Simulation summary

hybrid DFT (HSE06) predicts that MgO (Fm-3m) (+3% shear strain between [001] and [110]) has a calculated band gap of 6.39 eV. Measurements on unstrained MgO (Fm-3m) find a band gap of 7.7 eV (approximate).